{"formula": "Ru adatom on Ir(2 ML)/Ru(0001), pseudomorphic", "xc": "r²SCAN+rVV10", "remark": "this method missed its lab check on metal adatoms; the program warned about an electronic state; functionals disagree on its spin; the added element's arrangement is assumed", "energy change on adsorbing an isolated atom on the surface (negative if bound) [eV]": -5.254}
{"formula": "non-crystalline In–Ga–Zn oxide with [In]:[Ga]:[Zn] = 1:1:2", "case": "Zn atom (bonded to 5 O at 1.97 to 2.38 Å), defect-free, quenched sample 5", "xc": "r²SCAN with semicore states", "remark": "such values missed their lab check; a learned potential made the glass", "⁶⁷Zn quadrupolar coupling constant C_Q [MHz]": -12.1}
{"formula": "non-crystalline In–Ga–Zn oxide with [In]:[Ga]:[Zn] = 1:1:4", "case": "Ga atom (bonded to 4 O; 3.22 Å from the defect) at an O vacancy (charge +2; the missing O was bonded to 2 Ga and 1 Zn; nearest metals Zn at 2.6 Å, Ga at 3.0 Å, Zn at 3.1 Å, Ga at 3.1 Å and In at 3.1 Å)", "xc": "HSE06 on r²SCAN geometries", "remark": "such values missed their lab check; a learned potential made the glass; includes a lasting rearrangement of the glass; the sign means little, as η is near 1", "quadrupole interaction constant C_Q of the ⁷¹Ga nucleus [MHz]": -10.8}
{"formula": "Ni_6 cluster on monolayer WS2", "case": "unreacted with the surface", "xc": "r²SCAN+rVV10", "remark": "this method missed its lab check", "energy of the heaped or upright form less the flat-lying form [eV]": 0.23}